HfAg in P21/m | HSE | cell volume per atom: 20.1 A^3/atom
Ba₂TiSnO₆ in No. 225 | r²SCAN | cell volume per atom: 13.4 A^3/atom
Na₂PH in No. 107 | MS2 | cell volume per atom: 19.6 A^3/atom
CsYHgBr₆ in No. 149, external pressure of 2 GPa | PET-OMAD-S+D3(BJ) (machine-learned potential) | cell volume per atom: 32.8 A^3/atom